{"formula": "Mg₂SnSb₂", "sg": "P3̄m1, no. 164", "xc": "r²SCAN+rVV10", "calculated direct gap E_g^dir [eV]": 0.73}
{"formula": "La₂Y₂OsBr₄", "sg": "C2/c, no. 15", "xc": "r2SCAN meta-GGA", "calculated direct gap E_g^dir [eV]": 0.56}
{"formula": "ordered GaSe₀.₂₅S₀.₇₅", "sg": "P3m1, no. 156", "xc": "HSE06 hybrid DFT", "calculated direct gap E_g^dir [eV]": 2.24}
{"formula": "ordered Cs₀.₅Na₀.₅N₃", "sg": "R3̄m, no. 166", "xc": "HSE06 hybrid DFT", "calculated direct gap E_g^dir [eV]": 5.05}
{"formula": "Hg₃Sb₂O₂F₈", "sg": "P1̄, no. 2", "xc": "HSE06 hybrid DFT", "calculated direct gap E_g^dir [eV]": 1.85}
{"formula": "(CO2)(Cl2O)", "sg": "Amm2", "xc": "HSE06 hybrid DFT", "calculated direct gap E_g^dir [eV]": 2.75}
{"formula": "Cs₂LiAlF₆", "sg": "Fm3̄m, no. 225", "xc": "HSE06 hybrid DFT", "calculated direct gap E_g^dir [eV]": 9.40}
{"formula": "beta-Tl₂TeO₃", "xc": "r2SCAN meta-GGA", "calculated direct gap E_g^dir [eV]": 2.89, "calculated SOC-corrected band gap [eV]": 2.73}